Calculated properties

- F⁻ production by DEA to gas-phase CoF2(OH) with CoF(OH) as the neutral fragment: CCSD(T)//ωB97X-D3(BJ) (remark: not checked against measurements) 0 K thermochemical limit for the reaction 0.00 eV
- the gas-phase dissociative electron attachment e⁻ + RhOF2 → RhF2⁻ + O: CCSD(T)//ωB97X-D3(BJ) (remark: not checked against measurements; some of this molecule's thresholds have a large triples correction) 0 K thermochemical limit for the reaction 0.61 eV
- Cl⁻ + Cu(OH)⁺ ion-pair channel of gas-phase CuCl(OH) under electron impact: PBE0-D3(BJ)//ωB97X-D3(BJ) (remark: not checked against measurements) 0 K thermochemical limit for the reaction 8.91 eV
- Cl⁻ production by DEA to gas-phase CH2FCl with CH2F as the neutral fragment: B2GP-PLYP-D3(BJ)//ωB97X-D3(BJ) (remark: not checked against measurements) 0 K thermochemical limit for the reaction -0.02 eV
- the gas-phase ion-pair formation e⁻ + EtCHO → CH3CHCHO⁺ + H⁻ + e⁻, parent molecule: propanal: PBE0-D3(BJ)//ωB97X-D3(BJ) (remark: not checked against measurements) 0 K thermochemical limit for the reaction 11.83 eV
- gas-phase dissociative electron attachment e⁻ + MoO(acac)2 → Mo(acac)2 + O⁻, acac: acetylacetonato: r2SCAN-D4//ωB97X-D3(BJ) (remark: not checked against measurements) 0 K thermochemical limit for the reaction 4.43 eV
- ionizing electron–AsO2(OH) collision in the gas phase that yields the AsO2 cation, a neutral OH fragment and 2 free electrons: PBE0-D3(BJ)//ωB97X-D3(BJ) (remark: not checked against measurements) 0 K thermochemical limit for the reaction 13.77 eV
- reaction SiF(NH2)(g) + e⁻ → Si(NH2)⁺(g) + F(g) + 2e⁻: PBE0-D3(BJ)//ωB97X-D3(BJ) (remark: not checked against measurements) 0 K thermochemical limit for the reaction 13.07 eV
- H-loss channel forming SH⁻ in DEA to gaseous H2S: PBE0-D3(BJ)//ωB97X-D3(BJ) (remark: not checked against measurements) 0 K thermochemical limit for the reaction 1.56 eV
- F-loss channel forming HfF(NH3)⁻ in DEA to gaseous HfF2(NH3): PBE0-D3(BJ)//ωB97X-D3(BJ) (remark: not checked against measurements; the spin-orbit correction may lower a closed shell slightly too much; a ground state's spin is unsure) 0 K thermochemical limit for the reaction 6.36 eV
- gas-phase dissociative electron attachment e⁻ + MeCH=NH → CH2CHNH⁻ + H, parent molecule: ethanimine: r2SCAN-D4//ωB97X-D3(BJ) (remark: not checked against measurements) 0 K thermochemical limit for the reaction 2.59 eV
- Cl-loss channel forming SiFClI⁻ in DEA to gaseous SiFCl2I: r2SCAN-D4//ωB97X-D3(BJ) (remark: not checked against measurements) 0 K thermochemical limit for the reaction 1.77 eV
- gas-phase dissociative ionization e⁻ + Sn(hmds)2 → Sn(hmds)⁺ + hmds + 2 e⁻, hmds: bis(trimethylsilyl)amido: B2GP-PLYP-D3(BJ)//ωB97X-D3(BJ) (remark: not checked against measurements) 0 K thermochemical limit for the reaction 9.19 eV
- the gas-phase dissociative electron attachment e⁻ + NbF5(CO) → NbF4(CO) + F⁻: r2SCAN-D4//ωB97X-D3(BJ) (remark: not checked against measurements) 0 K thermochemical limit for the reaction 2.03 eV
- gas-phase dissociative ionization e⁻ + PdMe → Pd⁺ + CH3 + 2 e⁻: B2GP-PLYP-D3(BJ)//ωB97X-D3(BJ) (remark: not checked against measurements) 0 K thermochemical limit for the reaction 10.11 eV
- Rh(SiH3)⁻ + CO⁺ ion-pair channel of gas-phase Rh(SiH3)(CO) under electron impact: B2GP-PLYP-D3(BJ)//ωB97X-D3(BJ) (remark: not checked against measurements; spin-contaminated) 0 K thermochemical limit for the reaction 15.29 eV
- the gas-phase dissociative electron attachment e⁻ + SOCl → SO⁻ + Cl: B2GP-PLYP-D3(BJ)//ωB97X-D3(BJ) (remark: not checked against measurements) 0 K thermochemical limit for the reaction 1.19 eV
- the gas-phase dissociative electron attachment e⁻ + Zr(NMe2)3 → Zr(NMe2)2 + NMe2⁻: PBE0-D3(BJ)//ωB97X-D3(BJ) (remark: not checked against measurements; a ground state's spin is unsure) 0 K thermochemical limit for the reaction 3.40 eV
- ionizing electron–ZrCl2(OH)2 collision in the gas phase that yields the ZrCl2(OH) cation, a neutral OH fragment and 2 free electrons: PBE0-D3(BJ)//ωB97X-D3(BJ) (remark: not checked against measurements) 0 K thermochemical limit for the reaction 12.60 eV
- gas-phase DEA channel SnH3(CH=CH2) + e⁻ → C2H3⁻ + SnH3: CCSD(T)//ωB97X-D3(BJ) (remark: not checked against measurements) 0 K thermochemical limit for the reaction 2.58 eV
- gas-phase electron-impact dissociative ionization Re(OH) + e⁻ → OH⁺ + Re + 2e⁻: r2SCAN-D4//ωB97X-D3(BJ) (remark: not checked against measurements; includes a large, rough spin-orbit shift) 0 K thermochemical limit for the reaction 16.79 eV
- gas-phase dissociative electron attachment e⁻ + MgCl(OiPr) → Mg(OiPr) + Cl⁻: B2GP-PLYP-D3(BJ)//ωB97X-D3(BJ) (remark: not checked against measurements) 0 K thermochemical limit for the reaction 1.20 eV
- Br-loss channel forming AsBr2⁻ in DEA to gaseous AsBr3: CCSD(T)//ωB97X-D3(BJ) (remark: not checked against measurements; a ground state's spin is unsure) 0 K thermochemical limit for the reaction 0.53 eV
- F⁺ fragment ion production via e⁻ + MnOF → MnO + F⁺ + 2e⁻ in the gas phase: B2GP-PLYP-D3(BJ)//ωB97X-D3(BJ) (remark: not checked against measurements) 0 K thermochemical limit for the reaction 22.43 eV